First-principles data

| Crystal | Case | Functional | Remark | ΔE_mix vs. isostructural 2D PbI2 and 2D PbCl2 [meV/atom] |
|---|---|---|---|---|
| PbICl | freestanding sheet | MACE-MPA-0 (machine-learned potential) | doubtful: the cell and its end members may not have kept one structure | 2.399 |
| Pb3ICl5 | sheet | HSEsol | doubtful: it includes the strain energy of another functional's geometry | 2.387 |